| crystal | symmetry | case | method | remark | VBM depth below vacuum [eV] |
|---|---|---|---|---|---|
| Ba3Zn2As4 | C2/m | (010) facet, 9.0 Å thick film | HSE | - | 3.24 |
| tantala | Cmmm | (010) facet, 6.6 Å thick film | GGA-PBE | - | 5.61 |
| barium antimonate | P-31m | (11-20) facet, 8.1 Å thick film | r²SCAN | - | 7.23 |
| SiGe | R-3m | (0001) facet, hydrogen-terminated film, 19.4 Å thick | r²SCAN | - | 4.72 |
| wurtzite MgTe | P63mc | (11-20) surface, 11.4 Å film | HSE06@PBE | - | 6.33 |
| boron nitride | P-6m2 | isolated sheet, 2-layer-thick film | r²SCAN+rVV10 | doubtful | 6.09 |
| MoAsBr | R3m | isolated sheet, 1-layer slab | r²SCAN+rVV10 | doubtful | 6.20 |
| thortveitite-type indium germanate | - | (110) facet, 10.6 Å thick film | HSE06@PBE | - | 8.80 |